First-principles data

When an In atom (bonded to 5 O; 2.63 Å from the defect) at interstitial H (charge +1; as a hydroxyl; nearest metals Zn at 2.5 Å, In at 2.6 Å, In at 2.6 Å, In at 2.7 Å and In at 3.1 Å) in amorphous In-Zn oxide (In:Zn = 1:1) is calculated with HSE06 on r2SCAN geometries (remark: such values missed their lab check, which had only other elements; a learned potential made the glass; includes a lasting rearrangement of the glass), the ¹¹⁵In NQCC (C_Q) is 311 MHz.
When an In atom (bonded to 5 O; 3.41 Å from the defect) at interstitial H (charge -1; as H on metal; nearest metals Zn at 1.6 Å, In at 1.8 Å, Zn at 2.3 Å, Zn at 3.3 Å and In at 3.4 Å) in amorphous In-Zn oxide (In:Zn = 1:2) is calculated with HSE06 on r2SCAN geometries (remark: such values missed their lab check, which had only other elements; a learned potential made the glass; usually not the lowest form at this charge; the sign means little, as η is near 1), the ¹¹⁵In NQCC (C_Q) is -234 MHz.
We ran LAK on r2SCAN geometries on an In atom (bonded to 5 O; 3.27 Å from the defect) at interstitial H (charge +1; as a hydroxyl; nearest metals In at 2.7 Å, In at 2.7 Å, In at 2.9 Å, Zn at 3.1 Å and In at 3.1 Å) in amorphous 10:1:1 indium-gallium-zinc oxide (remark: such values missed their lab check, which had only other elements; a learned potential made the glass) and found that its ¹¹⁵In NQCC (C_Q) is 204 MHz.
When an In atom (bonded to 5 O; 3.85 Å from the defect) at an O vacancy (charge +2; the missing O was bonded to 1 In, 2 Ga and 1 Zn; nearest metals In at 2.0 Å, Ga at 2.0 Å, Zn at 2.2 Å, Ga at 2.4 Å and Ga at 3.4 Å) in amorphous In-Ga-Zn oxide (In:Ga:Zn = 2:3:1) is calculated with r²SCAN (remark: such values missed their lab check, which had only other elements; a learned potential made the glass; includes a lasting rearrangement of the glass), the ¹¹⁵In NQCC (C_Q) is 220 MHz and the η (EFG) is 0.53.